Computed values

compound; symmetry; system; theory; average displacement of first-nearest-neighbor atoms away from the defect site [Å]; largest displacement magnitude among host-lattice atoms [Å]
GaY₂N₃; P3m1; neutral vacancy on the Y sublattice (V_Y) (site 1 of 4), 36-site supercell; DFT-PBEsol; 0.427; 0.990
MoCoSi; F4̄3m; neutral Si on the Mo site (Si_Mo), 24-site supercell; DFT-PBE; 0.011; 0.018
AlBNP; P-6m2; neutral P vacancy, under +1.5% of biaxial strain in the (0001) plane (on the ordered crystal's own axes), 48-atom cell; PBE+D3(BJ); -0.226; 0.487
NbWS₃Se; P3m1; neutral W on the Se site (W_Se), 24-site supercell; rev-vdW-DF2; -0.268; 0.321
ordered Zr₀.₅Hf₀.₅O₂; P4̄m2; neutral vacancy on the Zr sublattice (V_Zr), (001)-oriented, in-plane biaxial strain of +1%, supercell size 24 atoms; DFT-PBEsol; 0.086; 0.220
Mg3ZnO4; Pm-3m; neutral Mg vacancy, 32-atom cell; DFT-PBE; 0.120; 0.131
ordered Ga₀.₅In₀.₅Sb; P3m1; neutral Sb on the In site (Sb_In), 36-site supercell; DFT-PBE; 0.114; 0.166
CuPt-ordered GaP₀.₅As₀.₅; -; neutral As on the P site (As_P), 28-site supercell; DFT-PBE; 0.080; 0.084